DFT results

| formula | symmetry | case | theory | remark | result |
|---|---|---|---|---|---|
| YBi3O6 | Pmn21 | - | r²SCAN | without LO-TO splitting | highest zone-center phonon 674 cm⁻¹ |
| H8Si7O3F6 | P1 | start: r²SCAN | G0W0 from r2SCAN | - | least direct gap by G0W0 from r2SCAN 5.50 eV; excess of the least direct gap over the band gap by G0W0 from r2SCAN 0.12 eV |